Task: estimate the r²SCAN result for RuCo (space group R-3m) (remark: not the ground state).
Answer: net magnetic moment μ 1.09 μB/atom